First-principles data

compound, case, theory, remark, result
amorphous In-Ga oxide (In:Ga = 1:1), "O atom (bonded to 2 In and 1 Ga; 3.28 Å from the defect) at an O vacancy holding one H (charge -1; as H on metal; the missing O was bonded to 2 In and 1 Ga; nearest metals In at 1.8 Å, In at 2.1 Å, Ga at 2.1 Å, In at 3.7 Å and Ga at 3.7 Å)", r2SCAN meta-GGA, "such values missed their lab check; a learned potential made the glass; metals trap two of the electrons, and in HSE06 such forms are almost never as stable as charge +1", ¹⁷O quadrupole coupling constant (C_Q) 5.10 MHz; EFG asymmetry parameter η 0.24
gas-phase dissociation AlMe2(OCH2CF3)⁻ → AlMe2 + OCH2CF3⁻, -, ωB97M-V//ωB97X-D3(BJ), not checked against measurements, energy of dissociation at 0 K 2.89 eV